Calculated properties

- Ba2IrO4 [I4/mmm]: DFT-HSE06 lowest optical-branch frequency at the BZ center (negative for an imaginary mode) 94.80 cm-1
- ZrSn2Ga [I4/mmm]: DFT-r2SCAN lowest optical-branch frequency at the BZ center (negative for an imaginary mode) 72.98 cm-1